bare (0001)-oriented cobalt surface, surface Co atom (bonded to 9 Co, and to Cl and Zr of the adsorbate; 0.1 Å above the adsorbate-free surface's top heavy atom; one of 2 alike) beside intact adsorbed ZrCl4, coverage 1.19 per nm² by r²SCAN ΔSCF on r²SCAN+rVV10 geometries (remark: its lab check passed, but had no case like this; about the mean of a spin-split line) -> ΔBE(Co 2p3/2) vs. the substrate peak -0.12 eV, initial-state part of BE(Co 2p3/2) − BE(substrate Co 2p3/2) -0.12 eV, final-state term of ΔE_B(Co 2p3/2) relative to the substrate peak 0.00 eV